Crystal, Symmetry, Theory, Result
BaSr3AsSe2I, Pm, HSE06, average distance from Ba to its 6 nearest neighbors 3.322 Å; average distance from Sr to its 6 nearest neighbors 3.239 Å
Ba6SSe3Te2, No. 12, r2SCAN, average distance from Ba to its 6 nearest neighbors 3.379 Å